beta1-K2UF6 by r2SCAN+U shifted to the HSE06 gap -> direct optical absorption onset E_onset at 1 μm⁻¹ 4.33 eV, calculated absorption edge offset above Eg 0.76 eV, direct optical absorption onset E_onset at 10 μm⁻¹ 6.56 eV, α_direct at λ = 589 nm 0.00 per μm, theoretical maximum power conversion efficiency of a 0.5 μm thick solar cell from direct absorption 0.1 %
LiBS2O8 (space group Pc) by r2SCAN shifted to the HSE06 gap -> direct optical absorption onset E_onset at 1 μm⁻¹ 9.27 eV, calculated absorption edge offset above Eg 0.75 eV, direct optical absorption onset E_onset at 10 μm⁻¹ 10.11 eV, α_direct at λ = 589 nm 0.00 per μm, theoretical maximum power conversion efficiency of a 0.5 μm thick solar cell from direct absorption 0.0 %
Ag2MnF5 (space group C2/c) by r2SCAN+U shifted to the HSE06 gap -> direct optical absorption onset E_onset at 1 μm⁻¹ 3.74 eV, calculated absorption edge offset above Eg 0.11 eV, direct optical absorption onset E_onset at 10 μm⁻¹ 3.86 eV, α_direct at λ = 589 nm 0.00 per μm, theoretical maximum power conversion efficiency of a 0.5 μm thick solar cell from direct absorption 0.4 %
KBaI3 (space group Cmcm) by r2SCAN+rVV10 shifted to the HSE06 gap -> direct optical absorption onset E_onset at 1 μm⁻¹ 4.96 eV, calculated absorption edge offset above Eg 0.49 eV, direct optical absorption onset E_onset at 10 μm⁻¹ 5.27 eV, α_direct at λ = 589 nm 0.00 per μm, theoretical maximum power conversion efficiency of a 0.5 μm thick solar cell from direct absorption 0.0 %
CaSiO3 (space group C2/c) by r2SCAN shifted to the HSE06 gap -> direct optical absorption onset E_onset at 1 μm⁻¹ 6.96 eV, calculated absorption edge offset above Eg 0.37 eV, direct optical absorption onset E_onset at 10 μm⁻¹ 8.17 eV, α_direct at λ = 589 nm 0.00 per μm, theoretical maximum power conversion efficiency of a 0.5 μm thick solar cell from direct absorption 0.0 %
C10H8N14O10 (space group P-1) by r2SCAN+rVV10 shifted to the HSE06 gap -> direct optical absorption onset E_onset at 1 μm⁻¹ 3.38 eV, calculated absorption edge offset above Eg 0.02 eV, direct optical absorption onset E_onset at 10 μm⁻¹ 3.52 eV, α_direct at λ = 589 nm 0.00 per μm, theoretical maximum power conversion efficiency of a 0.5 μm thick solar cell from direct absorption 1.8 %
Bi2Si3O9 (space group P6_3/m) by r2SCAN shifted to the HSE06 gap -> direct optical absorption onset E_onset at 1 μm⁻¹ 5.83 eV, calculated absorption edge offset above Eg 0.74 eV, direct optical absorption onset E_onset at 10 μm⁻¹ 6.25 eV, α_direct at λ = 589 nm 0.00 per μm, theoretical maximum power conversion efficiency of a 0.5 μm thick solar cell from direct absorption 0.0 %
KHS3 (space group P21) by r2SCAN shifted to the HSE06 gap -> direct optical absorption onset E_onset at 1 μm⁻¹ 2.98 eV, calculated absorption edge offset above Eg 0.14 eV, direct optical absorption onset E_onset at 10 μm⁻¹ 3.31 eV, α_direct at λ = 589 nm 0.00 per μm, theoretical maximum power conversion efficiency of a 0.5 μm thick solar cell from direct absorption 4.4 %
RbLiGa2Br8 (space group R-3) by r2SCAN+rVV10 shifted to the HSE06 gap -> direct optical absorption onset E_onset at 1 μm⁻¹ 4.80 eV, calculated absorption edge offset above Eg 0.01 eV, direct optical absorption onset E_onset at 10 μm⁻¹ 5.17 eV, α_direct at λ = 589 nm 0.00 per μm, theoretical maximum power conversion efficiency of a 0.5 μm thick solar cell from direct absorption 0.0 %
Na2Li2NiF6 (space group P-31m) by r2SCAN+U shifted to the HSE06 gap -> direct optical absorption onset E_onset at 1 μm⁻¹ 6.70 eV, calculated absorption edge offset above Eg 0.10 eV, direct optical absorption onset E_onset at 10 μm⁻¹ 8.15 eV, α_direct at λ = 589 nm 0.00 per μm, theoretical maximum power conversion efficiency of a 0.5 μm thick solar cell from direct absorption 0.0 %
Na3Ce2YS6 (space group C2/m) by r2SCAN shifted to the HSE06 gap -> direct optical absorption onset E_onset at 1 μm⁻¹ 2.95 eV, calculated absorption edge offset above Eg 0.06 eV, direct optical absorption onset E_onset at 10 μm⁻¹ 5.43 eV, α_direct at λ = 589 nm 0.00 per μm, theoretical maximum power conversion efficiency of a 0.5 μm thick solar cell from direct absorption 4.6 %
MgZnSeS (space group P3m1) by r2SCAN shifted to the HSE06 gap -> direct optical absorption onset E_onset at 1 μm⁻¹ 2.97 eV, calculated absorption edge offset above Eg 0.11 eV, direct optical absorption onset E_onset at 10 μm⁻¹ 4.39 eV, α_direct at λ = 589 nm 0.00 per μm, theoretical maximum power conversion efficiency of a 0.5 μm thick solar cell from direct absorption 4.8 %
ScCr(BO3)2 (space group R-3) by r2SCAN+U shifted to the HSE06 gap -> direct optical absorption onset E_onset at 1 μm⁻¹ 5.02 eV, calculated absorption edge offset above Eg 0.43 eV, direct optical absorption onset E_onset at 10 μm⁻¹ 5.48 eV, α_direct at λ = 589 nm 0.00 per μm, theoretical maximum power conversion efficiency of a 0.5 μm thick solar cell from direct absorption 0.0 %
huntite-type LaFe3(BO3)4 by r2SCAN+U shifted to the HSE06 gap -> direct optical absorption onset E_onset at 1 μm⁻¹ 3.81 eV, calculated absorption edge offset above Eg 0.12 eV, direct optical absorption onset E_onset at 10 μm⁻¹ 4.17 eV, α_direct at λ = 589 nm 0.00 per μm, theoretical maximum power conversion efficiency of a 0.5 μm thick solar cell from direct absorption 0.3 %
NaH3Se2O6 (space group P2_1/c) by r2SCAN shifted to the HSE06 gap -> direct optical absorption onset E_onset at 1 μm⁻¹ 5.83 eV, calculated absorption edge offset above Eg 0.08 eV, direct optical absorption onset E_onset at 10 μm⁻¹ 6.15 eV, α_direct at λ = 589 nm 0.00 per μm, theoretical maximum power conversion efficiency of a 0.5 μm thick solar cell from direct absorption 0.0 %
BaMgMnS3 (space group Cmcm) by r2SCAN shifted to the HSE06 gap -> direct optical absorption onset E_onset at 1 μm⁻¹ 3.44 eV, calculated absorption edge offset above Eg 0.57 eV, direct optical absorption onset E_onset at 10 μm⁻¹ 3.83 eV, α_direct at λ = 589 nm 0.00 per μm, theoretical maximum power conversion efficiency of a 0.5 μm thick solar cell from direct absorption 1.5 %
Li2Mn(CO3)(PO4) (space group P2_1/m) by r2SCAN+U shifted to the HSE06 gap -> direct optical absorption onset E_onset at 1 μm⁻¹ 2.97 eV, calculated absorption edge offset above Eg 0.19 eV, direct optical absorption onset E_onset at 10 μm⁻¹ 3.24 eV, α_direct at λ = 589 nm 0.00 per μm, theoretical maximum power conversion efficiency of a 0.5 μm thick solar cell from direct absorption 4.2 %
NaPmBr4 (space group P2/m) by r2SCAN+rVV10 shifted to the HSE06 gap (remark: 4f levels left out) -> direct optical absorption onset E_onset at 1 μm⁻¹ 4.59 eV, calculated absorption edge offset above Eg 0.38 eV, direct optical absorption onset E_onset at 10 μm⁻¹ 5.33 eV, α_direct at λ = 589 nm 0.00 per μm, theoretical maximum power conversion efficiency of a 0.5 μm thick solar cell from direct absorption 0.0 %
NH4Ge3O4(BO4) (space group P-1) by r2SCAN shifted to the HSE06 gap -> direct optical absorption onset E_onset at 1 μm⁻¹ 5.95 eV, calculated absorption edge offset above Eg 0.65 eV, direct optical absorption onset E_onset at 10 μm⁻¹ 6.61 eV, α_direct at λ = 589 nm 0.00 per μm, theoretical maximum power conversion efficiency of a 0.5 μm thick solar cell from direct absorption 0.0 %
C24H18BrCo2KO8 (space group P-1) by r2SCAN+rVV10 shifted to the HSE06 gap -> direct optical absorption onset E_onset at 1 μm⁻¹ 3.36 eV, calculated absorption edge offset above Eg 0.13 eV, direct optical absorption onset E_onset at 10 μm⁻¹ 4.55 eV, α_direct at λ = 589 nm 0.00 per μm, theoretical maximum power conversion efficiency of a 0.5 μm thick solar cell from direct absorption 1.6 %
K3Mg2PaS6 (space group C2/m) by r2SCAN shifted to the HSE06 gap -> direct optical absorption onset E_onset at 1 μm⁻¹ 3.68 eV, calculated absorption edge offset above Eg 0.26 eV, direct optical absorption onset E_onset at 10 μm⁻¹ 3.86 eV, α_direct at λ = 589 nm 0.00 per μm, theoretical maximum power conversion efficiency of a 0.5 μm thick solar cell from direct absorption 0.7 %
C2PN3Cl4 (space group Cmcm) by r2SCAN+rVV10 shifted to the HSE06 gap -> direct optical absorption onset E_onset at 1 μm⁻¹ 4.90 eV, calculated absorption edge offset above Eg 0.10 eV, direct optical absorption onset E_onset at 10 μm⁻¹ 4.99 eV, α_direct at λ = 589 nm 0.00 per μm, theoretical maximum power conversion efficiency of a 0.5 μm thick solar cell from direct absorption 0.0 %
Ra2BiNbO6 (space group R-3) by r2SCAN shifted to the HSE06 gap -> direct optical absorption onset E_onset at 1 μm⁻¹ 3.47 eV, calculated absorption edge offset above Eg 0.12 eV, direct optical absorption onset E_onset at 10 μm⁻¹ 4.84 eV, α_direct at λ = 589 nm 0.00 per μm, theoretical maximum power conversion efficiency of a 0.5 μm thick solar cell from direct absorption 1.5 %
Ca3SnI8 (space group R-3m) by r2SCAN+rVV10 shifted to the HSE06 gap -> direct optical absorption onset E_onset at 1 μm⁻¹ 2.98 eV, calculated absorption edge offset above Eg 0.29 eV, direct optical absorption onset E_onset at 10 μm⁻¹ 3.45 eV, α_direct at λ = 589 nm 0.00 per μm, theoretical maximum power conversion efficiency of a 0.5 μm thick solar cell from direct absorption 4.8 %
C14H16N2O6Zn (space group P-1) by r2SCAN+rVV10 shifted to the HSE06 gap -> direct optical absorption onset E_onset at 1 μm⁻¹ 4.84 eV, calculated absorption edge offset above Eg 0.50 eV, direct optical absorption onset E_onset at 10 μm⁻¹ 5.28 eV, α_direct at λ = 589 nm 0.00 per μm, theoretical maximum power conversion efficiency of a 0.5 μm thick solar cell from direct absorption 0.0 %
CsLiTiBr6 (space group P312) by r2SCAN+rVV10 shifted to the HSE06 gap -> direct optical absorption onset E_onset at 1 μm⁻¹ 2.86 eV, calculated absorption edge offset above Eg 0.01 eV, direct optical absorption onset E_onset at 10 μm⁻¹ 2.93 eV, α_direct at λ = 589 nm 0.00 per μm, theoretical maximum power conversion efficiency of a 0.5 μm thick solar cell from direct absorption 6.3 %
LiCa2InCl6 (space group R3) by r2SCAN+rVV10 shifted to the HSE06 gap -> direct optical absorption onset E_onset at 1 μm⁻¹ 4.32 eV, calculated absorption edge offset above Eg 0.04 eV, direct optical absorption onset E_onset at 10 μm⁻¹ 4.59 eV, α_direct at λ = 589 nm 0.00 per μm, theoretical maximum power conversion efficiency of a 0.5 μm thick solar cell from direct absorption 0.0 %
Ca4SmO(BO3)3 (space group Cm) by r2SCAN shifted to the HSE06 gap (remark: 4f levels left out) -> direct optical absorption onset E_onset at 1 μm⁻¹ 6.87 eV, calculated absorption edge offset above Eg 0.71 eV, direct optical absorption onset E_onset at 10 μm⁻¹ 7.42 eV, α_direct at λ = 589 nm 0.00 per μm, theoretical maximum power conversion efficiency of a 0.5 μm thick solar cell from direct absorption 0.0 %
C11H12F3NO2 (space group P21) by r2SCAN+rVV10 shifted to the HSE06 gap -> direct optical absorption onset E_onset at 1 μm⁻¹ 5.40 eV, calculated absorption edge offset above Eg 0.22 eV, direct optical absorption onset E_onset at 10 μm⁻¹ 5.43 eV, α_direct at λ = 589 nm 0.00 per μm, theoretical maximum power conversion efficiency of a 0.5 μm thick solar cell from direct absorption 0.0 %
Fr2ZnF4 (space group I4/mmm) by r2SCAN shifted to the HSE06 gap with spin–orbit coupling -> direct optical absorption onset E_onset at 1 μm⁻¹ 6.88 eV, calculated absorption edge offset above Eg 0.50 eV, direct optical absorption onset E_onset at 10 μm⁻¹ 7.63 eV, α_direct at λ = 589 nm 0.00 per μm, theoretical maximum power conversion efficiency of a 0.5 μm thick solar cell from direct absorption 0.0 %
LiNd6O4(BO3)3F2 (space group C2/c) by r2SCAN shifted to the HSE06 gap (remark: 4f levels left out) -> direct optical absorption onset E_onset at 1 μm⁻¹ 6.37 eV, calculated absorption edge offset above Eg 0.38 eV, direct optical absorption onset E_onset at 10 μm⁻¹ 6.81 eV, α_direct at λ = 589 nm 0.00 per μm, theoretical maximum power conversion efficiency of a 0.5 μm thick solar cell from direct absorption 0.0 %
HfGeO4 (space group I4_1/a) by r2SCAN shifted to the HSE06 gap -> direct optical absorption onset E_onset at 1 μm⁻¹ 6.44 eV, calculated absorption edge offset above Eg 0.23 eV, direct optical absorption onset E_onset at 10 μm⁻¹ 6.62 eV, α_direct at λ = 589 nm 0.00 per μm, theoretical maximum power conversion efficiency of a 0.5 μm thick solar cell from direct absorption 0.0 %